Simulation summary

DFT (LDA) gives the uranium ruthenium boride URu3B2 (space group P6/mmm) (remark: doubtful: it includes the strain energy of another functional's geometry) a heat of formation of -0.40 eV/atom.